DFT results

With r2SCAN+SOC, we obtain for tetragonal BiYO2Te in I4mm, tetragonal a theoretical band gap of 1.08 eV.

With LAK, we obtain for the (100) surface of Al3As2Bi in I-4m2 (4.2 Å film) an electron affinity of 3.38 eV.

With PBE, we obtain for a neutral Ba-on-Sr antisite (Ba_Sr) in orthorhombic BaSrF2I2 in Imma, orthorhombic (relative to the pure elements, supercell of 24 atoms) a defect formation energy of -0.17 eV.

Calculations on the (100) surface of orthorhombic PtNi2Al3 in Cmmm, orthorhombic (4.1 Å thick film) with PBEsol yield a density of states within about 0.2 eV of the Fermi level of 0.602 states/eV per atom.

Calculations on monoclinic IrPd2NiGe2 in P2_1/m, monoclinic with PBE yield a lattice constant a of 6.402 Å, a lattice constant b of 3.766 Å, a lattice constant c of 7.436 Å, a density of 11.28 g/cm³, a mean distance to the nearest neighbour of 2.417 Å and a β of the conventional cell of 90.04 °.

Calculations on CdI2-type iron diiodide with rev-vdW-DF2 yield a volume of 30.4 Å³ per atom.

With LDA, we obtain for the (11-20) surface of In5NAs4 in R3m (6.3 Å film) (remark: doubtful: it includes the strain energy of another functional's geometry) a surface energy of 0.59 J/m².

Calculations on a nanosheet of monoclinic germanium monophosphide (GeP) in C2/m, monoclinic (2L) with PBE+D3(BJ) (remark: doubtful: the k-mesh, or the interpolation on it, may be too coarse) yield an ionization potential of 4.93 eV.

Calculations on the (001) surface of ZrGeO4 in I41/a (10.5 Å film) with GLLB-SC yield a theoretical band gap of 6.76 eV.

With SevenNet-0 (machine-learned potential), we obtain for the (010) surface of monoclinic Li2GaAlO4 in C2/m, monoclinic (7.1 Å thick film) a surface energy of 1.60 J/m².

With PBE, we obtain for a neutral Pt vacancy (V_Pt) in 1T-PtSSe (relative to the pure elements, supercell of 27 atoms) (remark: doubtful: it includes the strain energy of another functional's geometry) a defect formation energy of 2.15 eV.

Calculations on the (110) surface of Mn2CdSi in P4/mmm (7.7 Å film) with RPBE yield a theoretical band gap of 0.00 eV.